Calculated properties

rev-vdW-DF2 gives the reaction cyclo[CH2CH2CH2CH2CH2]* → cyclo[CH2CH2CH2CH2CH]* + H* on Rh(100) (remark: this method missed its lab check) an E$_{TS}$ − E$_{IS}$, with the adsorbed reactant as initial state of 0.46 eV and a transition-state energy relative to the gas-phase reactant of -0.20 eV.

optB88-vdW//rev-vdW-DF2 predicts that the reaction HCOOH* → HCO* + OH* on Ru(0001) precovered with 1.3 dmbd per nm² (1.59 nm² cell, dmbd: 2,3-dimethylbutadiene) (remark: the same calculation in rev-vdW-DF2 missed its lab check on clean surfaces' barriers) has an E$_{TS}$ − E$_{IS}$, with the adsorbed reactant as initial state of 0.11 eV.